DFT results

When an H atom (of a hydroxyl; nearest O at 0.986 and 1.92 Å; its O has Zn at 2.12 Å (which has 4 O), In at 2.29 Å (5 O), In at 2.60 Å (6 O)) at interstitial H (charge +1; as a hydroxyl; nearest metals Zn at 2.6 Å, Zn at 2.6 Å, In at 2.8 Å, In at 2.9 Å and Ga at 3.2 Å) in amorphous InGaZnO4 of low density (5.24 g/cm³) is calculated with DFT-r2SCAN (remark: such values missed their lab check, which had only other elements; a learned potential made the glass), the electric quadrupole coupling constant C_Q of the ²H nucleus is 0.237 MHz and the asymmetry η_Q of the quadrupole coupling tensor is 0.02.